Formula, Space group, Functional, Calculated least direct gap [eV], Calculated band gap with spin-orbit coupling [eV]
Li2In5As3Te4, I-4m2, HSE06, 1.16, 0.96